First-principles data

Within r2SCAN meta-GGA, tetragonal IrAl2 (No. 123) is found to have a ΔEf of -0.76 eV/atom.